DFT results

Formula  Symmetry  Case  Method  Remark  Result
manganese aluminum germanide  -  (100) thin film, film thickness ~10 Å  r2SCAN  -  DOS within ~0.2 eV of EF 0.392 states/eV per atom; spin polarization near the Fermi level -29.96 %; maximum atom-resolved spin moment 3.348 μ_B
hexagonal La2 Pb1 Si3 Zn6  P-6m2, No. 187  -  PBEsol  -  atomic volume 19.0 Å³/atom
O3-type sodium thiochromite  -  P-on-S substitution, 12.5% P doping  r2SCAN  -  length of lattice vector a 3.605 Å; lattice parameter c 19.09 Å; mean dopant-site bond length (CN = 3) 2.362 Å; volume change per atom 0.714 %
CoNiGeSi  Pmn21  (010) surface, 15.8 Å film  optB86b-vdW  -  DOS within ~0.2 eV of EF 0.557 states/eV per atom
WC-type niobium(III) nitride  -  (11-20) face, 7.4-Å-thick slab  PET-MAD-S 1.6 (machine-learned potential)  -  surface energy 3.31 J m⁻²
monoclinic Hf3 S4 Se2  C2/m, No. 12  -  PBE+D3(BJ)  -  mean bond length at the Hf site for 6-fold coordination 2.584 Å
trigonal dicerium trioxide  P-3m1, No. 164  -  r2SCAN  -  net spin moment 0.39 μ_B/atom
TiSb2  I4/mcm  (101) surface, 8.7 Å film  PBEsol  -  electron work function 4.16 eV
rhombohedral Hg1 In1  R-3m, No. 166  (11-20) face, 11.1-Å-thick slab  PET-OMat-S (machine-learned potential)  -  surface energy 0.28 J m⁻²
monoclinic In1 N6 Sc5  C2/m, No. 12  -  LDA  doubtful: the gap is so narrow that the bands may be inverted  hole effective mass (harmonic mean over directions) 0.388 m0
HfMoSe3Te  P3m1  neutral Te-on-Hf antisite, 24-atom cell, from the pure elements  rev-vdW-DF2  -  E_form 3.45 eV
heazlewoodite (trinickel disulphide)  -  (10-11) face, 4.1-Å-thick slab  r2SCAN  -  electron work function 4.71 eV